DFT results

VRhGa$_{2}$ [P4/mmm]
functional: DFT (r2SCAN)
bulk resistivity times mean free path along the axis where the product is largest: 21.2 ×10⁻¹⁶ Ω m²

DyRh3Si2 [P6/mmm]
functional: DFT (r2SCAN)
bulk resistivity times mean free path along the axis where the product is largest: 40.0 ×10⁻¹⁶ Ω m²

Sr2Pt5Zn5 [Pmmm]
functional: DFT (r2SCAN)
bulk resistivity times mean free path along the axis where the product is largest: 27.1 ×10⁻¹⁶ Ω m²

ScRu$_{2}$Si [P4/mmm]
functional: DFT (r2SCAN)
bulk resistivity times mean free path along the axis where the product is largest: 11.6 ×10⁻¹⁶ Ω m²

V2Rh3Ir3 [Pmmm]
functional: DFT (r2SCAN)
bulk resistivity times mean free path along the axis where the product is largest: 12.2 ×10⁻¹⁶ Ω m²

ZrSb [Cmcm]
functional: DFT (r2SCAN)
bulk resistivity times mean free path along the axis where the product is largest: 36.4 ×10⁻¹⁶ Ω m²
spin polarization of the current: 6 %

La$_{2}$Rh$_{3}$PdSn$_{4}$ [P-4m2]
functional: DFT (r2SCAN)
bulk resistivity times mean free path along the axis where the product is largest: 40.7 ×10⁻¹⁶ Ω m²

LaZr$_{2}$Ag [P4mm]
functional: DFT (r2SCAN)
bulk resistivity times mean free path along the axis where the product is largest: 23.0 ×10⁻¹⁶ Ω m²

Ba$_{4}$Ca$_{3}$ [I4/mmm]
functional: DFT (r2SCAN)
bulk resistivity times mean free path along the axis where the product is largest: 66.1 ×10⁻¹⁶ Ω m²

Zr$_{2}$Be$_{2}$Tl [Cmmm]
functional: DFT (r2SCAN)
bulk resistivity times mean free path along the axis where the product is largest: 28.6 ×10⁻¹⁶ Ω m²

Sn$_{4}$SbTe$_{5}$ [I4/m]
functional: r2SCAN+rVV10
bulk resistivity times mean free path along the axis where the product is largest: 27.6 ×10⁻¹⁶ Ω m²

CaNiGe3 [Cmmm]
functional: DFT (r2SCAN)
bulk resistivity times mean free path along the axis where the product is largest: 45.1 ×10⁻¹⁶ Ω m²

CaLa$_{3}$Pd$_{12}$ [P4/mmm]
functional: DFT (r2SCAN)
bulk resistivity times mean free path along the axis where the product is largest: 26.4 ×10⁻¹⁶ Ω m²

Zr$_{5}$In$_{2}$C$_{3}$ [R-3m]
functional: DFT (r2SCAN)
bulk resistivity times mean free path along the axis where the product is largest: 126 ×10⁻¹⁶ Ω m²

LaScW2C3 [Cm]
functional: DFT (r2SCAN)
bulk resistivity times mean free path along the axis where the product is largest: 53.4 ×10⁻¹⁶ Ω m²

Ag$_{4}$GeP$_{10}$ [R3m]
functional: DFT (r2SCAN)
bulk resistivity times mean free path along the axis where the product is largest: 174 ×10⁻¹⁶ Ω m²

La$_{3}$Cu$_{4}$Ge$_{4}$ [Immm]
functional: DFT (r2SCAN)
bulk resistivity times mean free path along the axis where the product is largest: 43.3 ×10⁻¹⁶ Ω m²

La3Pt2Si2N3 [I4/mmm]
functional: DFT (r2SCAN)
bulk resistivity times mean free path along the axis where the product is largest: 28.1 ×10⁻¹⁶ Ω m²

Ta$_{3}$Nb$_{4}$Rh [P4/mmm]
functional: DFT (r2SCAN)
bulk resistivity times mean free path along the axis where the product is largest: 13.4 ×10⁻¹⁶ Ω m²

La$_{2}$CoN$_{2}$ [I4/mmm]
functional: DFT (r2SCAN)
bulk resistivity times mean free path along the axis where the product is largest: 44.1 ×10⁻¹⁶ Ω m²

Ni$_{12}$IrGe$_{3}$ [P4/mmm]
functional: DFT (r2SCAN)
bulk resistivity times mean free path along the axis where the product is largest: 24.9 ×10⁻¹⁶ Ω m²
spin polarization of the current: 27 %

Nb$_{4}$VSn$_{2}$ [R-3m]
functional: DFT (r2SCAN)
bulk resistivity times mean free path along the axis where the product is largest: 31.4 ×10⁻¹⁶ Ω m²
spin polarization of the current: 36 %

Sc$_{2}$Mg [P-3m1]
functional: DFT (r2SCAN)
bulk resistivity times mean free path along the axis where the product is largest: 30.9 ×10⁻¹⁶ Ω m²
spin polarization of the current: -53 %

LaNiIrGe$_{2}$ [P4/nmm]
functional: DFT (r2SCAN)
bulk resistivity times mean free path along the axis where the product is largest: 57.9 ×10⁻¹⁶ Ω m²

Sc$_{6}$C$_{2}$NS$_{2}$ [C2/m]
functional: DFT (r2SCAN)
bulk resistivity times mean free path along the axis where the product is largest: 37.1 ×10⁻¹⁶ Ω m²

Ca$_{2}$Pd$_{5}$Au$_{12}$ [R-3m]
functional: DFT (r2SCAN)
bulk resistivity times mean free path along the axis where the product is largest: 20.7 ×10⁻¹⁶ Ω m²

K$_{2}$PaPuSe$_{4}$ [P2/m]
functional: r2SCAN+rVV10
bulk resistivity times mean free path along the axis where the product is largest: 240 ×10⁻¹⁶ Ω m²
spin polarization of the current: 100 %

MnRu$_{5}$Al$_{6}$ [Immm]
functional: DFT (r2SCAN)
bulk resistivity times mean free path along the axis where the product is largest: 24.1 ×10⁻¹⁶ Ω m²

Sc$_{3}$PdAl$_{3}$Ge$_{2}$ [P-62m]
functional: DFT (r2SCAN)
bulk resistivity times mean free path along the axis where the product is largest: 29.9 ×10⁻¹⁶ Ω m²

Nb6FePd [I4/mmm]
functional: DFT (r2SCAN)
bulk resistivity times mean free path along the axis where the product is largest: 16.0 ×10⁻¹⁶ Ω m²

Pd5Si3 [C2/c]
functional: DFT (r2SCAN)
bulk resistivity times mean free path along the axis where the product is largest: 28.0 ×10⁻¹⁶ Ω m²

CaPtAl$_{2}$ [R3m]
functional: DFT (r2SCAN)
bulk resistivity times mean free path along the axis where the product is largest: 15.8 ×10⁻¹⁶ Ω m²